| crystal | space group | system | functional | remark | result |
|---|---|---|---|---|---|
| RhSi | Pnma | P trapped at a vacancy of Rh, P next to 5 Rh and 3 Si, one Si atom moved from its own site to a site of Rh, including the vacancy's formation, P taken from PH3 with release of H2, removed Rh referred to the pure element | r2SCAN+rVV10 on rescaled r2SCAN geometries | not checked against measurements | solution energy without ZPE correction 2.94 eV; solution energy including r2SCAN zero-point energy 2.76 eV |
| extra Sb atom in amorphous sp²-bonded BN | - | charge +1, Fermi level at mid-gap, mean over cells' lowest sites | DD-PBE0 on r2SCAN geometries | not checked against measurements; the glass is a bond-switching model; the guest binds to a flaw of the glass in some cells; the glass settled further in some cells | incorporation energy relative to an isolated Sb atom -1.01 eV |
| RhAl | Pm-3m | Cr on Rh's site, rich limits set by the pure elements or spontaneous vacancies, ignoring other compounds | optB86b-vdW on r2SCAN geometries | not checked against measurements | dissolution energy of Cr from bulk Cr (Rh-rich) 2.21 eV; dissolution energy of Cr from bulk Cr (Al-rich) 0.48 eV |
| Ta4N3 | I4/mmm | substitutional Cd on the N site (CdN), vacancy-ordered rock-salt structure, the lowest of the inequivalent sites | PBEsol on r2SCAN geometries | not checked against measurements | Cd impurity formation energy, referenced to bulk Cd and N2 10.14 eV |
| Os | P63/mmc | Ta on Os's site | optB86b-vdW on r2SCAN geometries | not checked against measurements | heat of solution of Ta from bulk tantalum -0.74 eV |
| CoSi2 | Fm-3m | O trapped at a vacancy of Co, O next to 2 Si, including the vacancy's formation, O taken from O2 gas, removed Co referred to the pure element | RPBE on rescaled r2SCAN geometries | not checked against measurements | solution energy without ZPE correction 0.34 eV; solution energy including r2SCAN zero-point energy 0.37 eV |
| lanthanum interstitial in amorphous Ir45Ta55 | - | relaxed from the largest voids, mean over sites | PBEsol on r2SCAN geometries | not checked against measurements; a learned potential made the glass | heat of solution relative to bulk La 1.57 eV |
| Ta2C | P-3m1 | substitutional Na on the Ta site (NaTa) | RPBE on r2SCAN geometries | not checked against measurements | solution energy of Na relative to bulk Na and bulk Ta 4.62 eV |
| TaB2 | P6/mmm | bound O–vacancy pair, with the vacancy on the B site,, O next to 1 B, including the vacancy's formation, O taken from H2O with release of H2, removed B referred to the pure element | r2SCAN | not checked against measurements; the real crystal is probably full of vacancies, unlike this ideal one | solution energy without ZPE correction 2.82 eV; E_sol (with ZPE) 2.62 eV |
| germanium interstitial in amorphous La2O3 | - | charge +2, Fermi level at mid-gap, mean over cells' lowest sites | r2SCAN | not checked against measurements; a learned potential made the glass; the glass settled further in some cells | heat of solution relative to bulk Ge -0.65 eV; incorporation energy relative to an isolated Ge atom -4.53 eV |
| MoP | P-6m2 | interstitial N (N_i), most stable site, N next to 1 P and 3 Mo, host P displaced off the lattice sites, N taken from NH3 with release of H2 | RPBE on rescaled r2SCAN geometries | not checked against measurements | solution energy without ZPE correction 3.69 eV; solution energy including r2SCAN zero-point energy 3.32 eV |
| ZrC | Fm-3m | interstitial Cr | optB86b-vdW on r2SCAN geometries | not checked against measurements | heat of solution of Cr from bulk chromium 6.11 eV |
| an extra Ge atom in phosphosilicate glass with one P to eight Si | - | charge +1, Fermi level at mid-gap, mean over cells' lowest sites | r2SCAN+rVV10 on r2SCAN geometries | not checked against measurements; the glass is a bond-switching model; the glass settled further in some cells | heat of solution relative to bulk Ge 2.38 eV; incorporation energy relative to an isolated Ge atom -1.68 eV |
| NbN | P-6m2 | substitutional Bi on the Nb site (BiNb) | optB86b-vdW on r2SCAN geometries | not checked against measurements | solution energy of Bi relative to bulk Bi and bulk Nb 6.59 eV |
| Mo3Si | Pm-3n | P trapped at a vacancy of Si, P next to 12 Mo, including the vacancy's formation, P taken from PH3 with release of H2, removed Si referred to the pure element | r2SCAN+rVV10 on rescaled r2SCAN geometries | not checked against measurements | solution energy without ZPE correction 0.42 eV; solution energy including r2SCAN zero-point energy 0.23 eV |
| lanthanum interstitial in amorphous La2Si2O7 | - | charge +1, Fermi level at mid-gap, mean over cells' lowest sites | DD-PBE0 on r2SCAN geometries | not checked against measurements; a learned potential made the glass | incorporation energy relative to an isolated La atom -6.19 eV |
| V2AlC | P6_3/mmc | interstitial B (B_i), most stable site, B next to 3 Al and 3 V, B taken from α-rhombohedral B | RPBE on rescaled r2SCAN geometries | not checked against measurements | solution energy without ZPE correction 1.78 eV |
| TaN | P-6m2 | substitutional Be on the Ta site (BeTa), rich limits set by the pure elements or spontaneous vacancies, ignoring other compounds | RPBE on r2SCAN geometries | not checked against measurements | dissolution energy of Be from bulk Be (Ta-rich) 3.13 eV; dissolution energy of Be from bulk Be (N-rich) 1.24 eV |
| aluminum interstitial in amorphous GeSe2 | - | charge +3, Fermi level at mid-gap, mean over cells' lowest sites | HSE06 on r2SCAN geometries | not checked against measurements; a learned potential made the glass; the guest binds to a flaw of the glass in some cells | incorporation energy relative to an isolated Al atom -3.01 eV |
| MoSi2 | I4/mmm | substitutional Ir on the Si site (IrSi) | RPBE on r2SCAN geometries | not checked against measurements; may not be converged with the cell's size | solution energy of Ir relative to bulk Ir and bulk Si 2.84 eV |
| RuAl | Pm-3m | substitutional Zr on the Ru site (ZrRu) | PBEsol on r2SCAN geometries | not checked against measurements | solution energy of Zr relative to bulk Zr and bulk Ru 0.49 eV |
| interstitial Ag solute atom in hydrogenated amorphous silicon carbonitride SiCN:H (39% H) | - | charge 0, mean over cells' lowest sites | PBEsol on r2SCAN geometries | not checked against measurements; the glass is a bond-switching model | heat of solution relative to bulk Ag 2.30 eV; incorporation energy relative to an isolated Ag atom -0.79 eV |
| Ta2AlC | P6_3/mmc | interstitial Na (Na_i) | r2SCAN | not checked against measurements; it pushes an atom of Al off its site | heat of solution of Na from bulk sodium 4.77 eV |
| WN | Pm-3m | interstitial Ca | optB86b-vdW on r2SCAN geometries | not checked against measurements | heat of solution of Ca from bulk calcium 0.30 eV |